Computed values

| compound | system | functional | remark | C_Q(¹⁷O) [MHz] |
|---|---|---|---|---|
| melt-quenched amorphous InGaZnO$_4$ (quench rate 270 K/ps) | O atom (bonded to 2 In and 2 Zn; 3.22 Å from the defect) at interstitial H (charge -1; as H on metal; nearest metals Ga at 1.6 Å, Ga at 2.2 Å, In at 2.2 Å, Ga at 2.8 Å and Zn at 3.0 Å) | LAK on r²SCAN geometries | such values missed their lab check; a learned potential made the glass; usually not the lowest form at this charge; the sign means little, as η is near 1 | -1.65 |